crystal & symmetry & case & theory & result \\
\hline
orthorhombic TiIr5 (100) surface & Cmmm & 7.6 Å thick film & HISS & computed band gap 0.00 eV \\
MgFe4Rh5 & P4/mmm & (110) surface, 8.4 Å film & PBEsol & net moment 1.70 μB/atom \\